First-principles data

[DFT-r2SCAN] Hf4CN3 (space group P4/mmm, tetragonal), neutral C vacancy, calculated in a cell of 32 atoms: mean radial displacement of the defect's first coordination shell (positive outward) = 0.035 Å, largest displacement magnitude among host-lattice atoms = 0.051 Å
[DFT-r2SCAN] CsRbAg2HfSe4 (space group P2), neutral Hf-on-Ag antisite (site 2 of 2), 36-atom cell: mean radial displacement of the defect's first coordination shell (positive outward) = -0.097 Å, largest displacement magnitude among host-lattice atoms = 0.173 Å